Compound & Symmetry & Theory & Remark & ρ [g/cm³] \\
\hline
SrPd2In2 & I4/mmm & r2SCAN meta-GGA & - & 7.47 \\
GaMo4Se8 & Imm2 & r2SCAN meta-GGA & - & 6.69 \\
Ba3CoO4 & C2/c & r2SCAN+U & - & 5.96 \\
CuNi2F6 & P42/mnm & r2SCAN+U & elastically unstable & 4.90 \\